Relaxed structures from a DFT study of Cu on Ga's site at the threading edge (a-type) dislocation in GaN (P63mc)

They can include metastable forms and reference structures, such as a clean host or a free molecule. Learned potentials proposed many of the starting structures, and made any amorphous part.

The defect in the perfect supercell (CuGa335N336, net moment 2 μB), relaxed in r2SCAN:
672
Lattice="17.5099 -19.2996 0 20.6935 19.2996 0 0 0 10.3674" pbc="T T T"
Cu 17.554 -17.488 0.043
Ga 15.918 -14.721 0.01
Ga 19.106 -14.72 0.003
Ga 14.326 -11.953 0.001
Ga 17.509 -11.954 0
Ga 33.432 -0.917 0.001
Ga 36.627 -0.917 0.003
Ga 31.84 1.839 0.001
Ga 35.033 1.845 0.01
Ga 30.244 4.594 -0.001
Ga 33.426 4.595 0.003
N 22.283 -14.706 1.945
N 20.692 -11.949 1.949
N 23.876 -11.949 1.948
N 9.55 -9.191 1.95
N 22.284 -9.192 1.949
N 25.468 -9.191 1.949
N 7.958 -6.434 1.947
N 11.142 -6.434 1.948
N 14.326 -6.434 1.95
N 17.509 -6.435 1.95
N 20.693 -6.435 1.95
N 23.876 -6.435 1.949
N 27.06 -6.434 1.949
N 30.244 -6.434 1.949
N 6.366 -3.676 1.944
N 9.55 -3.677 1.946
N 12.734 -3.677 1.948
N 15.918 -3.677 1.949
N 19.101 -3.678 1.949
N 22.285 -3.678 1.95
N 25.469 -3.677 1.95
N 1.587 -0.913 1.934
N 4.774 -0.919 1.938
N 7.958 -0.92 1.944
N 11.142 -0.92 1.946
N 14.326 -0.92 1.948
N 17.509 -0.92 1.949
N 20.693 -0.92 1.949
N 23.877 -0.92 1.95
N 3.175 1.838 1.934
N 6.364 1.838 1.942
N 9.549 1.837 1.945
N 12.734 1.837 1.947
N 15.918 1.837 1.948
N 19.101 1.837 1.949
N 22.285 1.837 1.949
N 7.958 4.594 1.946
N 11.142 4.594 1.947
N 14.326 4.594 1.948
N 17.509 4.594 1.948
N 20.693 4.594 1.949
N 23.877 4.594 1.949
N 9.55 7.351 1.948
N 12.734 7.352 1.948
N 15.918 7.352 1.948
N 19.101 7.351 1.948
N 22.285 7.351 1.948
N 25.468 7.351 1.949
N 11.142 10.109 1.949
N 14.326 10.109 1.948
N 17.51 10.109 1.948
N 20.693 10.109 1.948
N 23.877 10.109 1.948
N 27.06 10.109 1.948
N 15.918 12.867 1.949
N 19.101 12.866 1.948
N 22.285 12.866 1.946
N 25.468 12.866 1.946
N 17.51 15.624 1.949
N 20.693 15.624 1.945
N 23.875 15.624 1.942
N 17.472 -17.441 2.004
N 15.91 -14.699 1.958
N 19.097 -14.705 1.952
N 11.141 -11.948 1.952
N 14.324 -11.947 1.953
N 17.508 -11.948 1.953
N 12.734 -9.191 1.951
N 15.917 -9.191 1.951
N 19.101 -9.192 1.95
N 28.652 -3.677 1.95
N 31.836 -3.676 1.95
N 27.06 -0.92 1.951
N 30.244 -0.92 1.952
N 33.427 -0.919 1.953
N 36.609 -0.916 1.952
N 25.468 1.837 1.95
N 28.652 1.837 1.951
N 31.833 1.838 1.953
N 35.01 1.841 1.958
N 27.06 4.594 1.95
N 30.243 4.595 1.952
N 33.425 4.596 1.956
N 28.652 7.352 1.95
Ga 14.323 -15.623 2.597
Ga 17.499 -15.616 2.6
Ga 20.689 -15.625 2.581
Ga 12.733 -12.866 2.593
Ga 15.915 -12.864 2.594
Ga 19.1 -12.868 2.59
Ga 22.284 -12.868 2.586
Ga 11.142 -10.11 2.589
Ga 14.325 -10.109 2.591
Ga 17.509 -10.11 2.59
Ga 20.693 -10.111 2.588
Ga 23.877 -10.111 2.587
Ga 27.06 -10.11 2.587
Ga 9.55 -7.353 2.587
Ga 12.734 -7.353 2.588
Ga 15.918 -7.353 2.589
Ga 19.101 -7.354 2.588
Ga 22.285 -7.354 2.588
Ga 25.469 -7.353 2.588
Ga 28.652 -7.353 2.588
Ga 4.774 -4.594 2.583
Ga 7.958 -4.595 2.584
Ga 11.142 -4.596 2.586
Ga 14.326 -4.596 2.587
Ga 17.509 -4.596 2.588
Ga 20.693 -4.597 2.588
Ga 23.877 -4.597 2.588
Ga 27.061 -4.596 2.588
Ga 30.244 -4.596 2.589
Ga 3.18 -1.834 2.575
Ga 6.365 -1.838 2.581
Ga 9.549 -1.839 2.584
Ga 12.734 -1.839 2.586
Ga 15.918 -1.839 2.587
Ga 19.101 -1.839 2.587
Ga 22.285 -1.839 2.588
Ga 25.469 -1.839 2.588
Ga 28.652 -1.839 2.589
Ga 31.836 -1.839 2.591
Ga 35.019 -1.838 2.59
Ga 1.575 0.928 2.571
Ga 4.769 0.919 2.575
Ga 7.956 0.918 2.582
Ga 11.141 0.918 2.585
Ga 14.326 0.918 2.586
Ga 17.509 0.918 2.587
Ga 20.693 0.918 2.588
Ga 23.877 0.918 2.588
Ga 27.06 0.918 2.589
Ga 30.243 0.918 2.591
Ga 33.423 0.919 2.594
Ga 36.599 0.923 2.6
Ga 6.366 3.675 2.583
Ga 9.55 3.675 2.584
Ga 12.734 3.675 2.586
Ga 15.918 3.675 2.587
Ga 19.101 3.675 2.587
Ga 22.285 3.675 2.588
Ga 25.468 3.675 2.588
Ga 28.651 3.675 2.59
Ga 31.834 3.676 2.593
Ga 7.958 6.432 2.586
Ga 11.142 6.432 2.586
Ga 14.326 6.432 2.586
Ga 17.509 6.432 2.587
Ga 20.693 6.432 2.587
Ga 23.877 6.432 2.587
Ga 27.06 6.432 2.588
Ga 30.243 6.433 2.59
Ga 12.734 9.19 2.587
Ga 15.918 9.19 2.587
Ga 19.101 9.19 2.587
Ga 22.285 9.19 2.586
Ga 25.468 9.19 2.587
Ga 28.652 9.19 2.588
Ga 14.326 11.947 2.587
Ga 17.51 11.947 2.587
Ga 20.693 11.947 2.586
Ga 23.877 11.947 2.585
Ga 27.06 11.947 2.586
Ga 15.918 14.704 2.588
Ga 19.102 14.705 2.586
Ga 22.285 14.705 2.583
Ga 20.692 17.464 2.581
N 20.692 -15.621 4.533
N 12.733 -12.867 4.546
N 15.916 -12.866 4.547
N 19.101 -12.866 4.543
N 22.285 -12.867 4.539
N 11.142 -10.11 4.543
N 14.325 -10.11 4.544
N 17.509 -10.111 4.544
N 20.693 -10.11 4.542
N 23.877 -10.11 4.54
N 27.061 -10.11 4.54
N 9.55 -7.353 4.54
N 12.734 -7.353 4.542
N 15.918 -7.354 4.542
N 19.101 -7.354 4.542
N 22.285 -7.354 4.541
N 25.469 -7.353 4.541
N 28.652 -7.353 4.541
N 4.775 -4.596 4.536
N 7.958 -4.596 4.538
N 11.142 -4.596 4.539
N 14.326 -4.596 4.541
N 17.509 -4.597 4.541
N 20.693 -4.597 4.541
N 23.877 -4.596 4.541
N 27.061 -4.596 4.542
N 30.244 -4.596 4.542
N 3.183 -1.839 4.527
N 6.366 -1.839 4.534
N 9.55 -1.839 4.537
N 12.734 -1.839 4.539
N 15.918 -1.839 4.54
N 19.101 -1.839 4.541
N 22.285 -1.839 4.541
N 25.469 -1.839 4.542
N 28.652 -1.839 4.543
N 31.836 -1.839 4.544
N 35.018 -1.84 4.543
N 1.59 0.919 4.529
N 4.775 0.918 4.527
N 7.959 0.918 4.535
N 11.142 0.918 4.538
N 14.326 0.918 4.54
N 17.509 0.918 4.54
N 20.693 0.918 4.541
N 23.877 0.918 4.542
N 27.06 0.918 4.543
N 30.243 0.918 4.545
N 33.425 0.919 4.547
N 6.367 3.676 4.536
N 9.551 3.675 4.538
N 12.734 3.675 4.539
N 15.918 3.675 4.54
N 19.101 3.675 4.54
N 22.285 3.675 4.541
N 25.468 3.675 4.542
N 28.652 3.675 4.543
N 31.835 3.675 4.546
N 7.959 6.433 4.539
N 11.143 6.432 4.539
N 14.326 6.432 4.54
N 17.51 6.432 4.54
N 20.693 6.432 4.54
N 23.877 6.432 4.541
N 27.06 6.432 4.542
N 30.244 6.432 4.543
N 12.734 9.19 4.54
N 15.918 9.19 4.54
N 19.101 9.189 4.54
N 22.285 9.189 4.54
N 25.468 9.189 4.54
N 28.652 9.189 4.541
N 14.326 11.947 4.541
N 17.509 11.946 4.54
N 20.693 11.946 4.539
N 23.877 11.946 4.538
N 27.06 11.947 4.539
N 15.918 14.704 4.542
N 19.101 14.703 4.539
N 22.285 14.703 4.536
N 20.69 17.46 4.533
N 14.325 -15.624 4.55
N 17.507 -15.612 4.553
N 36.6 0.914 4.553
Ga 17.506 -17.46 5.162
Ga 15.916 -14.703 5.19
Ga 19.102 -14.704 5.181
Ga 22.285 -14.706 5.175
Ga 11.142 -11.948 5.183
Ga 14.325 -11.948 5.185
Ga 17.509 -11.949 5.183
Ga 20.693 -11.949 5.18
Ga 23.877 -11.949 5.178
Ga 9.55 -9.191 5.18
Ga 12.734 -9.191 5.181
Ga 15.918 -9.191 5.182
Ga 19.101 -9.192 5.181
Ga 22.285 -9.192 5.18
Ga 25.469 -9.191 5.179
Ga 7.958 -6.434 5.177
Ga 11.142 -6.434 5.179
Ga 14.326 -6.434 5.18
Ga 17.509 -6.435 5.18
Ga 20.693 -6.435 5.18
Ga 23.877 -6.435 5.18
Ga 27.06 -6.434 5.18
Ga 30.244 -6.434 5.18
Ga 6.366 -3.676 5.174
Ga 9.55 -3.677 5.177
Ga 12.734 -3.677 5.178
Ga 15.918 -3.677 5.179
Ga 19.101 -3.677 5.18
Ga 22.285 -3.677 5.18
Ga 25.469 -3.677 5.18
Ga 28.652 -3.677 5.181
Ga 31.836 -3.677 5.181
Ga 1.59 -0.922 5.163
Ga 4.773 -0.919 5.169
Ga 7.958 -0.92 5.174
Ga 11.142 -0.92 5.177
Ga 14.326 -0.92 5.178
Ga 17.509 -0.92 5.179
Ga 20.693 -0.92 5.18
Ga 23.877 -0.92 5.18
Ga 27.06 -0.92 5.181
Ga 30.244 -0.92 5.182
Ga 33.428 -0.919 5.183
Ga 36.61 -0.921 5.181
Ga 3.184 1.839 5.163
Ga 6.366 1.837 5.172
Ga 9.55 1.837 5.176
Ga 12.734 1.837 5.177
Ga 15.918 1.837 5.178
Ga 19.101 1.837 5.179
Ga 22.285 1.837 5.18
Ga 25.468 1.837 5.181
Ga 28.652 1.837 5.182
Ga 31.835 1.837 5.185
Ga 35.017 1.837 5.19
Ga 7.959 4.594 5.176
Ga 11.142 4.594 5.177
Ga 14.326 4.594 5.178
Ga 17.509 4.594 5.179
Ga 20.693 4.594 5.179
Ga 23.877 4.594 5.18
Ga 27.06 4.594 5.181
Ga 30.243 4.595 5.183
Ga 33.427 4.595 5.186
Ga 9.551 7.351 5.178
Ga 12.734 7.351 5.178
Ga 15.918 7.351 5.178
Ga 19.101 7.351 5.179
Ga 22.285 7.351 5.179
Ga 25.468 7.351 5.179
Ga 28.652 7.352 5.181
Ga 11.143 10.108 5.179
Ga 14.326 10.109 5.179
Ga 17.51 10.108 5.178
Ga 20.693 10.108 5.178
Ga 23.877 10.109 5.178
Ga 27.06 10.109 5.179
Ga 15.918 12.866 5.179
Ga 19.102 12.866 5.178
Ga 22.285 12.866 5.176
Ga 25.468 12.866 5.176
Ga 17.51 15.623 5.18
Ga 20.693 15.623 5.175
Ga 23.876 15.624 5.172
N 17.516 -17.466 7.113
N 15.92 -14.71 7.143
N 19.102 -14.708 7.134
N 22.287 -14.705 7.128
N 14.328 -11.951 7.138
N 17.51 -11.951 7.137
N 20.692 -11.95 7.134
N 11.143 -11.949 7.136
N 23.877 -11.948 7.131
N 9.551 -9.192 7.133
N 12.735 -9.192 7.135
N 15.918 -9.193 7.135
N 19.101 -9.193 7.134
N 22.284 -9.192 7.133
N 25.468 -9.191 7.132
N 7.959 -6.434 7.131
N 11.143 -6.435 7.132
N 14.326 -6.435 7.133
N 17.509 -6.435 7.134
N 20.693 -6.435 7.133
N 23.877 -6.435 7.133
N 27.06 -6.434 7.133
N 30.244 -6.433 7.133
N 6.367 -3.677 7.128
N 9.551 -3.677 7.13
N 12.734 -3.678 7.132
N 15.918 -3.678 7.133
N 19.101 -3.678 7.133
N 22.285 -3.678 7.133
N 25.469 -3.677 7.134
N 28.653 -3.677 7.134
N 31.837 -3.676 7.134
N 1.592 -0.929 7.111
N 4.775 -0.92 7.123
N 7.959 -0.92 7.128
N 11.142 -0.92 7.13
N 14.326 -0.92 7.132
N 17.51 -0.92 7.132
N 20.693 -0.92 7.133
N 23.877 -0.92 7.133
N 27.061 -0.92 7.134
N 30.245 -0.92 7.136
N 33.43 -0.919 7.137
N 36.614 -0.92 7.134
N 3.191 1.841 7.111
N 6.368 1.837 7.126
N 9.551 1.837 7.129
N 12.734 1.837 7.131
N 15.918 1.837 7.132
N 19.101 1.837 7.132
N 22.285 1.837 7.133
N 25.469 1.837 7.134
N 28.654 1.837 7.136
N 31.839 1.837 7.139
N 35.024 1.837 7.143
N 7.96 4.595 7.129
N 11.143 4.594 7.131
N 14.326 4.594 7.131
N 17.51 4.594 7.132
N 20.693 4.594 7.133
N 23.877 4.594 7.133
N 27.061 4.594 7.134
N 30.245 4.594 7.136
N 33.429 4.594 7.139
N 9.551 7.352 7.131
N 12.734 7.352 7.132
N 15.918 7.351 7.132
N 19.101 7.351 7.132
N 22.285 7.351 7.132
N 25.469 7.351 7.133
N 28.652 7.351 7.134
N 11.142 10.109 7.132
N 14.326 10.109 7.132
N 17.51 10.109 7.132
N 20.693 10.108 7.131
N 23.877 10.108 7.131
N 27.06 10.108 7.132
N 15.918 12.867 7.133
N 19.101 12.866 7.131
N 22.285 12.865 7.13
N 25.469 12.865 7.13
N 17.511 15.625 7.134
N 20.693 15.621 7.128
N 23.877 15.621 7.126
Ga 1.601 0.913 7.741
Ga 14.327 -15.625 7.78
Ga 17.514 -15.643 7.771
Ga 20.695 -15.626 7.764
Ga 12.734 -12.868 7.776
Ga 15.92 -12.873 7.778
Ga 19.101 -12.873 7.773
Ga 22.285 -12.868 7.769
Ga 11.142 -10.111 7.773
Ga 14.327 -10.112 7.774
Ga 17.51 -10.113 7.774
Ga 20.692 -10.112 7.772
Ga 23.877 -10.111 7.771
Ga 27.061 -10.11 7.77
Ga 9.55 -7.353 7.771
Ga 12.734 -7.354 7.772
Ga 15.918 -7.354 7.772
Ga 19.101 -7.354 7.772
Ga 22.285 -7.354 7.772
Ga 25.469 -7.353 7.771
Ga 28.653 -7.353 7.771
Ga 4.775 -4.596 7.766
Ga 7.958 -4.596 7.768
Ga 11.142 -4.596 7.77
Ga 14.326 -4.597 7.771
Ga 17.509 -4.597 7.771
Ga 20.693 -4.597 7.772
Ga 23.877 -4.597 7.772
Ga 27.061 -4.596 7.772
Ga 30.245 -4.595 7.772
Ga 3.182 -1.839 7.761
Ga 6.366 -1.838 7.764
Ga 9.55 -1.839 7.768
Ga 12.734 -1.839 7.769
Ga 15.918 -1.839 7.771
Ga 19.101 -1.839 7.771
Ga 22.285 -1.839 7.772
Ga 25.469 -1.839 7.772
Ga 28.653 -1.839 7.773
Ga 31.838 -1.838 7.774
Ga 35.024 -1.836 7.773
Ga 4.774 0.919 7.761
Ga 7.959 0.918 7.766
Ga 11.142 0.918 7.768
Ga 14.326 0.918 7.77
Ga 17.509 0.918 7.771
Ga 20.693 0.918 7.771
Ga 23.877 0.918 7.772
Ga 27.061 0.918 7.773
Ga 30.246 0.918 7.775
Ga 33.433 0.919 7.778
Ga 36.63 0.923 7.771
Ga 6.368 3.675 7.766
Ga 9.551 3.675 7.768
Ga 12.734 3.675 7.769
Ga 15.918 3.675 7.77
Ga 19.101 3.675 7.771
Ga 22.285 3.675 7.771
Ga 25.469 3.675 7.772
Ga 28.652 3.675 7.774
Ga 31.836 3.675 7.776
Ga 7.959 6.432 7.769
Ga 11.143 6.432 7.77
Ga 14.326 6.432 7.77
Ga 17.51 6.432 7.77
Ga 20.693 6.432 7.771
Ga 23.877 6.432 7.771
Ga 27.06 6.432 7.772
Ga 30.244 6.432 7.774
Ga 12.734 9.19 7.771
Ga 15.918 9.19 7.771
Ga 19.101 9.189 7.77
Ga 22.285 9.189 7.77
Ga 25.469 9.189 7.771
Ga 28.652 9.189 7.772
Ga 14.326 11.947 7.771
Ga 17.51 11.947 7.77
Ga 20.693 11.946 7.769
Ga 23.877 11.946 7.769
Ga 27.06 11.947 7.769
Ga 15.919 14.705 7.772
Ga 19.102 14.704 7.769
Ga 22.286 14.703 7.766
Ga 20.696 17.46 7.764
N 14.324 -15.623 9.733
N 17.509 -15.624 9.719
N 20.697 -15.624 9.718
N 12.734 -12.868 9.729
N 15.92 -12.877 9.731
N 19.098 -12.877 9.727
N 22.285 -12.868 9.723
N 11.142 -10.111 9.726
N 14.327 -10.114 9.727
N 17.509 -10.115 9.727
N 20.691 -10.115 9.725
N 23.876 -10.111 9.724
N 27.061 -10.11 9.724
N 9.55 -7.353 9.724
N 12.735 -7.355 9.725
N 15.918 -7.355 9.726
N 19.101 -7.355 9.726
N 22.284 -7.355 9.725
N 25.469 -7.353 9.725
N 28.653 -7.352 9.725
N 4.775 -4.596 9.72
N 7.958 -4.596 9.721
N 11.142 -4.597 9.723
N 14.326 -4.597 9.724
N 17.51 -4.597 9.725
N 20.693 -4.597 9.725
N 23.877 -4.597 9.725
N 27.061 -4.596 9.725
N 30.246 -4.595 9.726
N 3.183 -1.84 9.715
N 6.366 -1.839 9.718
N 9.55 -1.839 9.721
N 12.734 -1.839 9.723
N 15.918 -1.84 9.724
N 19.101 -1.84 9.725
N 22.285 -1.84 9.725
N 25.469 -1.839 9.726
N 28.654 -1.838 9.726
N 31.84 -1.837 9.727
N 35.027 -1.831 9.727
N 1.616 0.904 9.66
N 4.776 0.919 9.715
N 7.958 0.918 9.719
N 11.142 0.918 9.722
N 14.326 0.918 9.723
N 17.51 0.918 9.724
N 20.693 0.918 9.725
N 23.877 0.918 9.725
N 27.062 0.918 9.726
N 30.248 0.919 9.728
N 33.437 0.921 9.731
N 36.611 0.918 9.719
N 6.368 3.676 9.719
N 9.551 3.675 9.722
N 12.734 3.675 9.723
N 15.918 3.675 9.724
N 19.101 3.675 9.724
N 22.285 3.675 9.725
N 25.469 3.675 9.726
N 28.653 3.675 9.727
N 31.836 3.676 9.729
N 7.959 6.433 9.723
N 11.143 6.433 9.723
N 14.326 6.432 9.723
N 17.509 6.432 9.724
N 20.693 6.432 9.724
N 23.877 6.432 9.725
N 27.06 6.432 9.726
N 30.244 6.432 9.727
N 12.735 9.19 9.724
N 15.918 9.19 9.724
N 19.101 9.189 9.724
N 22.285 9.189 9.723
N 25.469 9.189 9.724
N 28.652 9.189 9.725
N 14.327 11.948 9.725
N 17.51 11.947 9.724
N 20.693 11.946 9.723
N 23.877 11.946 9.722
N 27.06 11.946 9.723
N 15.921 14.707 9.725
N 19.102 14.704 9.723
N 22.285 14.702 9.719
N 20.695 17.457 9.718
Ga 1.587 -0.911 10.346
Ga 3.174 1.837 10.346
Ga 22.287 -14.707 10.359
Ga 20.693 -11.953 10.364
Ga 11.142 -11.948 10.366
Ga 23.877 -11.949 10.362
Ga 9.55 -9.191 10.364
Ga 12.735 -9.193 10.365
Ga 15.918 -9.193 10.365
Ga 19.101 -9.194 10.365
Ga 22.284 -9.193 10.363
Ga 25.468 -9.191 10.363
Ga 7.958 -6.434 10.361
Ga 11.142 -6.435 10.362
Ga 14.326 -6.435 10.364
Ga 17.509 -6.435 10.364
Ga 20.693 -6.435 10.364
Ga 23.876 -6.435 10.363
Ga 27.061 -6.434 10.363
Ga 30.245 -6.433 10.363
Ga 6.366 -3.676 10.358
Ga 9.55 -3.677 10.36
Ga 12.734 -3.677 10.362
Ga 15.918 -3.678 10.363
Ga 19.101 -3.678 10.363
Ga 22.285 -3.678 10.364
Ga 25.469 -3.677 10.364
Ga 28.653 -3.677 10.364
Ga 31.837 -3.675 10.365
Ga 4.773 -0.919 10.352
Ga 7.958 -0.92 10.358
Ga 11.142 -0.92 10.36
Ga 14.326 -0.92 10.362
Ga 17.509 -0.92 10.363
Ga 20.693 -0.92 10.363
Ga 23.877 -0.92 10.364
Ga 27.061 -0.92 10.365
Ga 30.246 -0.919 10.366
Ga 6.366 1.838 10.357
Ga 9.55 1.837 10.359
Ga 12.734 1.837 10.361
Ga 15.918 1.837 10.362
Ga 19.101 1.837 10.363
Ga 22.285 1.837 10.363
Ga 25.469 1.837 10.364
Ga 28.654 1.837 10.366
Ga 7.959 4.594 10.36
Ga 11.143 4.594 10.361
Ga 14.326 4.594 10.362
Ga 17.51 4.594 10.362
Ga 20.693 4.594 10.363
Ga 23.877 4.594 10.363
Ga 27.06 4.594 10.365
Ga 9.551 7.351 10.362
Ga 12.734 7.352 10.362
Ga 15.918 7.352 10.362
Ga 19.101 7.351 10.362
Ga 22.285 7.351 10.362
Ga 25.468 7.351 10.363
Ga 28.652 7.351 10.364
Ga 11.143 10.109 10.363
Ga 14.326 10.109 10.362
Ga 17.51 10.109 10.362
Ga 20.693 10.108 10.362
Ga 23.877 10.108 10.362
Ga 27.06 10.109 10.362
Ga 15.919 12.867 10.363
Ga 19.102 12.866 10.362
Ga 22.285 12.865 10.36
Ga 25.468 12.866 10.36
Ga 17.514 15.625 10.364
Ga 20.695 15.621 10.36
Ga 23.876 15.623 10.357
